Calculated properties

rev-vdW-DF2 predicts that the band of the Sb-H stretch of SbH2 bonded to Si (2 modes per cell) at the reacting site after the step SbH3(g) → SbH2* + H* (at two bonded surface atoms (bare Si and bare Si)) on otherwise H-terminated Si(110) (simulation cell of 1.3 nm²) (remark: the product may have lower forms) has an intensity-weighted band center in the harmonic approximation of 1833 cm⁻¹.

r2SCAN with HSE06 band edges predicts that interstitial Fe in B-tantala in C2/c (best-case growth conditions for incorporation, μ_Fe = 0 eV with the elemental standard state as zero) (remark: a lower state may be missing; not checked against measurements) has an E$_{f}$(q = +4, E$_{F}$ = E$_{VBM}$) of -9.55 eV, an E$_{f}$(q = +3, E$_{F}$ = E$_{VBM}$) of -8.53 eV, an E$_{f}$(q = +2, E$_{F}$ = E$_{VBM}$) of -5.88 eV, an E$_{f}$(q = +1, E$_{F}$ = E$_{VBM}$) of -2.15 eV, an E$_{f}$(q = 0, E$_{F}$ = E$_{VBM}$) of 1.97 eV and a midgap formation energy of -1.42 eV.

rev-vdW-DF2 predicts that the Al(N(CH$_{3}$)$_{2}$)2Cl adsorbate on the (110) face of RhAl terminated by aluminum and rhodium has a ZPE change on adsorption of 0.05 eV, a q$_{ads}$ (Bader) of -0.31 e, a change in work function due to adsorption of one adsorbate per 1.01 nm² of -0.43 eV and a wavenumber of the stiffest harmonic adsorbate mode of 2996 cm⁻¹.

ωB97M-V//ωB97X-D3(BJ) predicts that the gas-phase dissociation SbMe3 → SbMe2 + CH3 (remark: not checked against measurements) has a BDE(0 K) of 2.51 eV.

transition-state theory on r2SCAN+rVV10 gives the reaction O-H* + Si3H8 → O-SiH(SiH3)2* + H2 on amorphous Al$_{2}$O$_{3}$ surface with an OH density of 7.2 nm⁻² (1.11 nm² slab cell, gas phase at 10 Pa) (remark: this method missed its lab check on sticking probabilities; a higher saddle may lie on the way; includes a surface proton's move; one patch of a glass that a learned potential made; other bonds change too; the slab has a lower form) a log10(net TOF / s⁻¹) at 150 °C, without competing reactions of -2.6, a log10(net TOF / s⁻¹) at 250 °C, without competing reactions of -2.5, a log10(net TOF / s⁻¹) at 350 °C, without competing reactions of -2.3 and a log10(net TOF / s⁻¹) at 450 °C, without competing reactions of -2.2.

DFT (r2SCAN) gives H interstitial in amorphous In-Ga-Zn-O (In:Ga:Zn = 2:1:1) (OH species in charge state +1, O–Ga bond length 1.89 Å, O–Zn bond length 2.04 Å, nonbonded H···O 1.66 Å to the next O) (remark: a learned potential made the glass; this method's wavenumbers just missed their lab check) a harmonic vibrational frequency of the O-H stretch of 2958 cm⁻¹, an interatomic distance of the O–H bond of 1.005 Å and a Bader charge of H of 0.63 e.

LAK on r2SCAN geometries predicts that an O atom (bonded to 1 In, 1 Ga and 2 Zn; 2.94 Å from the defect) at interstitial H (charge -1; as H on metal; nearest metals In at 2.1 Å, In at 2.1 Å, Zn at 2.7 Å, Ga at 2.7 Å and In at 2.7 Å) in amorphous InGaZnO$_{4}$ (a-InGaZnO$_{4}$) (remark: such values missed their lab check; a learned potential made the glass; usually not the lowest form at this charge; the sign means little, as η is near 1) has a ¹⁷O QCC (C_Q) of 1.38 MHz.

ωB97M-V without VV10//ωB97X-D3(BJ) predicts that gaseous Ir(acac)(CO) (name: (acetylacetonato)(carbonyl)iridium) (remark: not checked against measurements) has a mean static electronic polarisability of 19.0 Å3.

r2SCAN+rVV10 predicts that a free-standing TiO$_{2}$(001) thin film (rutile, P42/mnm, 10 cation layers) ((2×2) cell, 2 NH$_{3}$(ads)/84 Å² on each side) (remark: not checked against measurements; these methods wrongly put other TiO2 phases below rutile) has an energy relative to bulk rutile (P42/mnm) and isolated NH$_{3}$ at 0 K of 306.5 meV per cation.

ωB97X-D3(BJ) gives gaseous GaH2Br (name: bromodihydridogallium) a Hirshfeld charge on Ga of 0.43 e, a per-atom H Hirshfeld charge of -0.11 e and a Hirshfeld charge on Br of -0.21 e.

ωB97M-V//r2SCAN+rVV10 gives bis(ethylcyclopentadienyl)ruthenium adsorbed on a full inhibitor layer of acetic acid (bound by AcOH + NH2* → C2H3O2* + NH3; 4.3 per nm²), less one molecule per cell, on amorphous Si3N4 with 4.3 NH2 and 4.3 NH per nm² (1.16 nm² cell) (remark: not checked against measurements; one patch of a glass that a learned potential made; the slab has a lower form) a molecular adsorption energy (negative if bound) of -1.12 eV.

DD-PBE0 on HSE06 geometries gives N incorporated on the O sublattice in rutile germania in P4$_{2}$/mnm (charge +2, spin 1/2, about C1 symmetry, nucleus: Ge with 5 O at 1.76 to 2.18 Å and 1 N at 1.86 Å, 1.86 Å from the atom with the most spin) (remark: this charge is never the stable one) a Voronoi spin population of the atom of -0.007 electrons.

rev-vdW-DF2 gives *CH$_{3}$C(C)O + *O → *CH$_{2}$C(C)O + *OH on Mo(110) a C-H bond length in the transition state (breaking bond) of 1.59 Å, a r(H···O) of the newly forming bond in the transition structure of 1.12 Å, an absolute value of the transition-state imaginary frequency, frozen slab of 898 cm⁻¹, a q$_{Bader}$(ads) at the TS of -2.26 e and a change in forward activation energy on including zero-point energy of -0.13 eV.

rev-vdW-DF2 gives Al(NMe2)3 adsorbed on bare Ir(111) (0.98 intact molecules per nm²) a minimum Al-Ir distance between adsorbate Al and surface Ir of 2.51 Å.

r2SCAN-D4//ωB97X-D3(BJ) gives the gas-phase ion-pair formation e⁻ + ZnMePh → ZnMe⁺ + Ph⁻ + e⁻ (remark: not checked against measurements) a reaction threshold energy from thermochemistry at 0 K of 9.89 eV.

PBE0-D3(BJ)//ωB97X-D3(BJ) predicts that the gas-phase dissociative ionization e⁻ + Rh(CO)4 → Rh(CO)3⁺ + CO + 2 e⁻ (remark: not checked against measurements) has a reaction threshold energy from thermochemistry at 0 K of 8.56 eV.